DFT-r2SCAN gives orthorhombic Cu1 P1 S1 (space group Pbcn) an average volume per atom of 17.3 Å³ per atom.
DFT-r2SCAN gives La5Sb4S (space group I4/m) an average volume per atom of 33.4 Å³ per atom.